Computed values

[r2SCAN+rVV10] trigonal Nb2Cr2C3Si in P3m1, tin replacing silicon (12-fold site), doped with 25% tin: density of states within about 0.4 eV of the Fermi level = 0.440 states/eV per atom, spin polarisation near the Fermi level = 25.99 %, net spin moment of the cell = 17.02 μB, largest spin moment on one atom = 2.175 μB
[MS-PBEl] rhombohedral SnCrO2 in R-3m, neutral oxygen monovacancy, 28 atoms per supercell: density of states within about 0.4 eV of the Fermi level = 0.150 states/eV per atom, spin polarisation near the Fermi level = 3.30 %, net spin moment of the cell = 20.57 μB, largest spin moment on one atom = 2.894 μB